Calculated properties

BeCdSi2As4 (I-4) by DFT-PBEsol => energy of formation -0.11 eV per atom
Mg3Be2Se2Te3 (Imm2) by DFT-r2SCAN (remark: without LO-TO splitting) => top optical phonon 479 cm⁻¹
Ta2Nb9 (C2/m), +4.5% strain applied along the [001] axis by DFT-PBEsol => volume 17.6 Å³ per atom
Sn5S2SeTe2 (R-3m), (0001) in-plane biaxial strain of -0.8% by optPBE-vdW => volume 28.9 Å³ per atom
Ga2Al4N3P3 (P3m1) by PET-MAD-S 1.6 (machine-learned potential) => energy of formation -0.72 eV per atom
Al6NP4As (P3m1) by BEEF-vdW => volume 19.5 Å³ per atom
ScGe2SbTe5 (P3m1), under 1 GPa pressure by rev-vdW-DF2 (remark: doubtful) => mean electron mass 0.31 electron masses
CuFeS2 (P-4m2), at the lattice parameters of CuAlS2 by DFT (LDA) => net moment 0.44 μB per atom